Calculations on the reaction O-H* + Ru(tmm)(CO)3 → O-Ru(CO)3(tmm·H)* (Ru(tmm)(CO)3 = tricarbonyl(trimethylenemethane)ruthenium) at a full inhibitor layer of acetic acid (bound by AcOH + OH* → C2H3O2* + H2O; 0.7 per nm²) on amorphous SiO₂ with a methylated surface, used as a model of SiOCH, having 2.8 Si-CH₃ and 1.4 OH per square nanometer (lateral cell area 1.45 nm², under 10 Pa of gas) with transition-state theory on optB88-vdW//r2SCAN+rVV10 (remark: not checked against measurements; one patch of a glass that a learned potential made; the slab may have a lower form; with estimated vibrations) yield a lg(k/s⁻¹) for the reaction starting from the adsorbed state, 250 °C of -11.1.